Crystal, System, Theory, Remark, Result
oxygen vacancy in amorphous indium–zinc oxide (In:Zn atomic ratio 1:3), "153-atom cell, configuration 2", HSE06 + transition-state theory with r2SCAN prefactors, a learned potential made the glass; not checked against measurements, "common logarithm of the pre-exponential diffusion constant D₀ in cm² s⁻¹, charge state +2, 100 to 400 °C -0.6"
interstitial H in amorphous In-Ga-Zn oxide (In:Ga:Zn = 5:1:6), 162-atom sample no. 3, HISS + transition-state theory with r2SCAN prefactors, "a learned potential made the glass; the activation energy is too high, to judge by measurements", "common logarithm of the pre-exponential diffusion constant D₀ in cm² s⁻¹, charge state +1, 100 to 400 °C -1.7"
oxygen vacancy in amorphous In–Ga–Zn–O (In:Ga:Zn = 1:3:6), "154-atom cell, configuration 8", HSE06 (relaxed in HSE06) + transition-state theory with r2SCAN prefactors, a learned potential made the glass; not checked against measurements, "common logarithm of the pre-exponential diffusion constant D₀ in cm² s⁻¹, charge state +2, 100 to 400 °C -1.2"
oxygen vacancy in amorphous indium–zinc oxide (In:Zn atomic ratio 1:2), "156-atom cell, configuration 6", HSE06 + transition-state theory with r2SCAN prefactors, a learned potential made the glass; not checked against measurements, "common logarithm of the pre-exponential diffusion constant D₀ in cm² s⁻¹, charge state +2, 100 to 400 °C -0.9"
oxygen vacancy in amorphous In–Ga–Zn–O (In:Ga:Zn = 10:1:1), "177-atom cell, configuration 3", HSE06 + transition-state theory with r2SCAN prefactors, a learned potential made the glass; not checked against measurements; corrected for the glass's own relaxation, "common logarithm of the pre-exponential diffusion constant D₀ in cm² s⁻¹, charge state +2, 100 to 400 °C -0.9"
interstitial H in amorphous In-Ga-Zn oxide (In:Ga:Zn = 3:1:1), 168-atom sample no. 8, r2SCAN + transition-state theory, "a learned potential made the glass; the activation energy is too high, to judge by measurements", "common logarithm of the pre-exponential diffusion constant D₀ in cm² s⁻¹, charge state +1, 100 to 400 °C -0.3"
hydrogen interstitial in low-density a-InGaZnO4 with a density of 4.75 g cm⁻³, "168-atom cell, configuration 8", HSE06 (relaxed in HSE06) + transition-state theory with r2SCAN prefactors, "a learned potential made the glass; the activation energy is too high, to judge by measurements", "common logarithm of the pre-exponential diffusion constant D₀ in cm² s⁻¹, charge state +1, 100 to 400 °C -1.8"
interstitial hydrogen in amorphous indium gallium zinc oxide (In:Ga:Zn = 3:2:1), "174-atom cell, configuration 5", DD-PBE0 + transition-state theory with r2SCAN prefactors, "a learned potential made the glass; the activation energy is too high, to judge by measurements", "common logarithm of the pre-exponential diffusion constant D₀ in cm² s⁻¹, charge state +1, 100 to 400 °C -2.4"
interstitial H in amorphous In-Ga-Zn oxide (In:Ga:Zn = 1:4:1), 174-atom sample no. 6, HSE06 + transition-state theory with r2SCAN prefactors, "a learned potential made the glass; the activation energy is too high, to judge by measurements", "common logarithm of the pre-exponential diffusion constant D₀ in cm² s⁻¹, charge state +1, 100 to 400 °C -1.0"
oxygen vacancy in amorphous In–Ga–Zn–O (In:Ga:Zn = 2:1:1), "171-atom cell, configuration 3", HSE06 + transition-state theory with r2SCAN prefactors, a learned potential made the glass; not checked against measurements, "common logarithm of the pre-exponential diffusion constant D₀ in cm² s⁻¹, charge state +2, 100 to 400 °C -0.2"
H interstitial defect in amorphous Ga2O3, "180-atom cell, configuration 5", HSE06 (relaxed in HSE06) + transition-state theory with r2SCAN prefactors, "a learned potential made the glass; the activation energy is too high, to judge by measurements", "common logarithm of the pre-exponential diffusion constant D₀ in cm² s⁻¹, charge state +1, 100 to 400 °C -1.5"